We ran revTPSS on Sn$_4$Pb$_4$S$_2$Te$_3$Se$_3$ [P2/m, No. 10] (remark: doubtful: it includes the strain energy of another functional's geometry) and found that its mixing enthalpy with respect to R$\bar{3}$m Pb$_2$Sn$_2$SSe$_3$ and R$\bar{3}$m Pb$_2$Sn$_2$STe$_3$ is 20.93 meV atom⁻¹.